{"formula": "Cd₂Se₃Zn", "sg": "Imm2, #44", "case": "(0 1 0) surface plane, top layer CdSe, then ZnSe, from the bulk band edges", "xc": "HSE", "electron affinity χ [eV]": 4.54}
{"formula": "C₂N₇O₆Rb", "sg": "P-1, #2", "case": "(0 1 0) surface plane, top layer O, then O and N, from the bulk band edges", "xc": "HSE", "electron affinity χ [eV]": 4.14}
{"formula": "CGaN₅Sr₄", "sg": "P2₁/c, #14", "case": "(0 1 0) surface plane, top layer half a plane of Sr, then Sr, from the bulk band edges", "xc": "HSE", "electron affinity χ [eV]": -0.10}
{"formula": "pyrite-type SnO2", "sg": "Pa-3", "case": "(100) surface, ending in O over Sn, from the bulk band edges", "xc": "HSE", "electron affinity χ [eV]": 6.54, "experiment": "SnO2 (P42/mnm): electron affinity = 4.8 eV"}